trigonal Zr₆Ti₇B₁₆ (space group P3̄m1) by r2SCAN meta-GGA -> volume 11.2 Å³/atom
trigonal MnPdCl₆ (space group P3̄1m) by r2SCAN+U+rVV10 -> volume 24.6 Å³/atom
tetragonal YSc₂H₆ (space group I4/mmm) by r2SCAN meta-GGA -> volume 9.9 Å³/atom
tetragonal molybdenum monoboride by r2SCAN meta-GGA -> shear modulus 217 GPa, Young's modulus 532 GPa; vs experimental value: Young's modulus = 345 GPa (α, 298 K)